Within r2SCAN+rVV10, a surface O atom (bonded to 2 Zr, and to Si of the adsorbate; 0.2 Å above the adsorbate-free surface's top heavy atom) beside reacted Si2Cl6 (split into Cl4Si2 (on O and Zr) and 2 × Cl (on Zr)) on clean monoclinic ZrO2(-111) surface (adsorption density 0.75 nm⁻²) (remark: other products may be lower) is found to have a shortest bond length O-Zr of 2.24 Å, a longest bond length O-Zr of 2.30 Å and a bond length O-Si (to the adsorbate) of 1.61 Å.